When a Ge vacancy near the interface of HfO2 on Ge(001) (3.2 Å into the Ge from interface 1, the upper (001) face of Ge against HfO2, at a site bonded to 4 Ge) is calculated with TASK (remark: one site in one model; one charge is only metastable; includes a wider rearrangement of the stack; an unsure charge correction; the same calculation in HSE06 missed its lab check), the trap energy E_T − E_V for the +4/+3 transition, referenced to the Ge valence band is -0.26 eV and the trap energy E_T − E_V for the +3/+2 transition, referenced to the Ge valence band is -0.05 eV.
We ran HISS on an O vacancy near the interface of GeO2 on Ge(110) (0.6 Å into the amorphous GeO2 from interface 1, at a site bonded to 2 Ge) (remark: one site in one model; one charge is only metastable; the same calculation in HSE06 missed its lab check) and found that its trap energy E_T − E_V for the +2/+1 transition, referenced to the Ge valence band is -0.46 eV, its trap energy E_T − E_V for the +2/0 transition, referenced to the Ge valence band is -0.58 eV and its trap energy E_T − E_V for the +1/0 transition, referenced to the Ge valence band is -0.70 eV.